MS2 predicts that α-Dy has a c33 of 88.6 GPa, a c44 of 26.3 GPa and a c66 of 26.7 GPa. In the lab, it shows a C33 of 78.71 GPa (α, hcp, single crystal, 298 K, adiabatic), a C44 of 24.3 GPa (hcp, single crystal, 298 K) and a C66 of 26.4 GPa (hexagonal, single crystal, 4.2 K). MS2 gives InTi₂C MAX phase a c33 of 269 GPa, a c44 of 95.0 GPa and a c66 of 119 GPa.